DFT results

CrNiRuRh (Pmmm) / DFT-r2SCAN / main component V_zz of the EFG tensor at Rh: 2.40 ×10²¹ V/m² / EFG asymmetry parameter η at the Rh site: 0.77
AuZn6Ga2 (Immm) / DFT-r2SCAN / occupation n_5d per Au atom: 9.8 / mean energy of the filled gold 5d states measured from the Fermi level: -5.17 eV / occupation n_3d per Zn atom: 10 / mean energy of the filled zinc 3d states measured from the Fermi level: -7.48 eV / occupation n_4s per Ga atom: 1.6 / mean energy of the filled gallium 4s states measured from the Fermi level: -6.78 eV
KZrPS5 (C2/m) / r²SCAN+rVV10 / distance to the convex hull: 0.0 meV per atom / cohesive energy E_c: 4.42 eV/atom / calculated density: 2.57 g/cm^3
RbTl2MgF5 (Immm) / r²SCAN shifted to the HSE06 gap / refractive index at 589 nm for light polarized along a: 1.83 / n_b(589 nm): 1.80 / n (E ∥ c, λ = 589 nm): 1.74
SrGaF5 (I4/m) / DFT-r2SCAN / distance to the convex hull: 25 meV per atom / cohesive energy E_c: 4.78 eV/atom / calculated density: 4.41 g/cm^3
ordered HgTe0.5S0.5 (R3m) / r²SCAN+rVV10 / real relative permittivity (n² − k²) at 633 nm: 12 / imaginary part of the dielectric function at 633 nm: 8.0
Ba2CaCuMo2F14 (C2/c) / r²SCAN+U shifted to the HSE06 gap / RI at 589 nm (vibration direction 39° from a): 1.60 / n(589 nm) at 39° from c: 1.70 / n_b(589 nm): 1.70
Sr2PtP3 (Fmmm) / DFT-r2SCAN / avg. Bader vol. (Sr): 18.4 Å³ / avg. Bader vol. (Pt): 26.3 Å³ / avg. Bader vol. (P): 23.7 Å³